ScInS2 (R-3m), (11-20)-oriented surface, 7.4 Å thick by GGA-PBEsol => ionization potential 4.57 eV
Ni3Cu (Imm2), (100)-oriented surface, 3.7 Å thick by GGA-PBEsol => net magnetic moment 0.50 μB per atom
Ti4Ru5Ga (P4/mmm) by HSE => density of states within about 0.2 eV of the Fermi level 0.170 states/eV per atom
NaLiTeF6 (P312) by SevenNet-l3i5 (machine-learned potential) (remark: doubtful: the cell and its end members may not have kept one structure) => energy of mixing from Li2TeF6 and Na2TeF6 in the P312 structure 26.21 meV/atom
LaYAu4, (101) surface slab, approx. thickness 10 Å, Pd instead of the outermost Au by GGA-PBEsol => work function 3.95 eV
BaMgGa3 (I-4m2), neutral interstitial boron atom, 25-atom cell, chemical potentials of the pure elements by WC (remark: doubtful: it includes the strain energy of another functional's geometry) => formation energy 2.05 eV
Ba3Cu4P4 (P-3m1), neutral interstitial boron atom, calculated in a cell of 33 atoms by GGA-PBEsol => density of states within about 0.4 eV of the Fermi level 0.321 states/eV per atom
BaMgAg, (001) surface slab, film thickness ~9 Å, plane indexed on the ordered lattice, Eu replacing the outermost Ba atoms by HSE => net magnetic moment 1.19 μB per atom